Calculated properties

orthorhombic Zr2RhSi (Pmc21) by r2SCAN meta-GGA => ΔH_f -0.89 eV atom⁻¹
triclinic C2H6Cl3O2Ta (P-1) by r²SCAN+rVV10 => ΔH_f -0.97 eV atom⁻¹
monoclinic K2ZnCr2O8·2H2O (C2/c) by r2SCAN meta-GGA => ΔH_f -1.70 eV atom⁻¹
Y2Zr3Ni4 (P21/c) by r2SCAN meta-GGA => ΔH_f -0.34 eV atom⁻¹
orthorhombic ordered Hf0.75Ti0.25In (Pmna) by r2SCAN meta-GGA => ΔH_f -0.18 eV atom⁻¹
trigonal K3CeSb2O6 (P-3m1) by r²SCAN+U => ΔH_f -2.23 eV atom⁻¹
trigonal Rb2LiRhBr6 (P-3m1) by r²SCAN+rVV10 => ΔH_f -1.40 eV atom⁻¹
monoclinic C38H32As2 (C2) by r²SCAN+rVV10 => ΔH_f 0.04 eV atom⁻¹